Computed values

Holes in BaTeO3 (P21/m) was studied in HSE06 + SOC, where its Seebeck coefficient at 900 K (doping 1e+18 per cm³) equals 778 μV/K, its Seebeck coefficient at 900 K (doping 1e+19 per cm³) equals 579 μV/K, its Seebeck coefficient at 900 K (doping 1e+20 per cm³) equals 380 μV/K and its Seebeck coefficient at 900 K (doping 1e+21 per cm³) equals 180 μV/K.